* RhAgCu2 [Pmm2]: r2SCAN+SOC formation enthalpy 0.1 eV per atom
* Ta5C3P2 [R-3m]: PET-OMat-S (machine-learned potential) average volume per atom 13 Å^3/atom
* BaLaAl2O6 [P4/mmm]: DFT (LDA) (remark: doubtful: it includes the strain energy of another functional's geometry) formation enthalpy -3.4 eV per atom
* BiRhF6 [R-3]: DFT (r2SCAN) (remark: doubtful: it relaxed to a cell whose proportions differ from the given one's by over 8%) calculated minimum direct band gap 2.283 eV
* La2Rh4FeBi3 [P-4m2]: DFT (r2SCAN) (remark: not the ground state) theoretical density 10.30 g/cc, mean NN distance 2.799 Å, lattice constant a 4.491 Å, unit cell dimension c 10.97 Å, average first-shell bond length around the Bi site 2.667 Å
* delafossite PdCoO2 [R-3m], +2.4% shear strain between [1-100] and [0001]: DFT (r2SCAN) electronic density of states near the Fermi level (within about 0.2 eV) 0.133 states/eV per atom, energy difference ΔE with respect to the unstrained lattice 1.131 meV atom⁻¹, σ_shear 1.467 GPa
* RhSiS [P21/c]: PBEsol+DMFT calculated band gap E_g 0.0 eV
* CaCuZn2Se4 [I-42m]: optB86b-vdW (remark: doubtful: the average over energy may be far from the value at the Fermi level itself, and can even change the other way) electronic density of states near the Fermi level (within about 0.2 eV) 0.965 states/eV per atom